DFT results

We ran r2SCAN + SOC on monoclinic POF (P2_1) and found that its valence spin splitting is 0.00 meV, its conduction spin splitting is 10 meV and its conduction spin splitting coefficient α is 0.05 eV Å.

When tetragonal V5NbSb2 (P-4m2) is calculated with r2SCAN, the absorption of a small sphere in water (400 to 700 nm) is 11 μm²/μm³ and the absorption of a small sphere in water (700 to 1350 nm) is 3.2 μm²/μm³.

We ran r2SCAN on hexagonal InPdCe (P-62m) and found that its plasma frequency is 2.22 eV, its rms Fermi velocity is 1.96 ×10⁵ m/s, its resistivity times mean free path is 22.6 ×10⁻¹⁶ Ω m², its lowest plasma frequency is 1.94 eV, its highest plasma frequency is 2.71 eV and its resistivity times mean free path along best axis is 15.4 ×10⁻¹⁶ Ω m².

We ran r2SCAN on tetragonal V2AmYO8 (I-4m2) and found that its electron density of states mass is 21 m_e, its effective density of conduction states at 300 K is 2.3e+21 per cm³, its distance to the next conduction band of its spin is 0.52 eV, its hole density of states mass is 22 m_e, its effective density of valence states at 300 K is 2.6e+21 per cm³ and its distance to the next valence band of its spin is 0.09 eV.